r²SCAN run on Ba3ZnTe2O9 (P-3m1) finished: volume = 14.4 Å³/atom
r²SCAN run on AgPd2Se3 (P-3m1) finished: volume = 20.5 Å³/atom